First-principles data

Q: What does rev-vdW-DF2 give for CHCNC/Ru(101̄5)?
A: The net atoms-in-molecules (AIM) charge of the adsorbate is -1.30 e, the change in work function due to adsorption of one adsorbate per 1.35 nm² is -0.01 eV and the maximum harmonic vibrational wavenumber of the adsorbate is 2974 cm-1.

Task: estimate the r²SCAN+rVV10 result for CF₃ adsorbate on the clean (110) surface of molybdenum (adsorbed as the whole molecule, 0.89 per square nanometre).
Answer: net QTAIM charge of the adsorbate -0.72 e, adsorbate-induced work-function shift, Δφ 0.10 eV and size of the Hirshfeld-partitioned spin moment on the adsorbed species 0.00 μB

Task: estimate the rev-vdW-DF2 result for CH₃N(CH)NH₂/Rh(111).
Answer: net atoms-in-molecules (AIM) charge of the adsorbate -0.08 e, change in work function due to adsorption of one adsorbate per 1.01 nm² -1.46 eV and maximum harmonic vibrational wavenumber of the adsorbate 3368 cm-1

Q: What does r²SCAN+rVV10 give for SnI₄ adsorbed on α-cristobalite SiO₂(101) with 4.9 × 10¹⁴ single silanols per cm² (adsorbed as the whole molecule, 0.61 per square nanometre)?
A: The net QTAIM charge of the adsorbate is 0.09 e and the vacuum level shift upon adsorption is -0.22 eV.

Q: What does rev-vdW-DF2 give for atomic Ir adsorbed on Ir(111) precovered with 5.8 CO per nm² (A = 1.03 nm²)?
A: The net atoms-in-molecules (AIM) charge of the adsorbate is 0.25 e, the ΔWF on adsorption is 0.01 eV and the maximum harmonic vibrational wavenumber of the adsorbate is 191 cm-1.